Calculated properties

MgRuNi2C in P4/mmm, tetragonal | HSE | volume per atom 11.4 Å3/atom
La4ZnAg2In in R-3m | GGA-PBEsol | volume per atom 26.9 Å3/atom